Calculations on In3GaSb4 (Cm) with DFT-PBE (remark: doubtful) yield an elastic-constant Debye temperature TD of 183.7 K.

With DFT-PBEsol, we obtain for the (010) surface plane of Al1 As5 Ga2 In2 (No. 8) (4.1 Å thick layer) an EA of 3.74 eV.

Calculations on substitutional boron on the zinc site in Cd1 Mg2 O4 Zn1 (No. 25) (1/4 substitution) with DFT-PBEsol yield a ΔE_sub of 0.30 eV.

With AM05, we obtain for C2 Cu3 Mn9 N1 (No. 164) an electronic density of states near the Fermi level (within about 0.4 eV) of 0.999 states/eV per atom, a spin polarization near EF of -5.62 % and a highest spin magnetic moment among all atomic sites of 2.087 μB.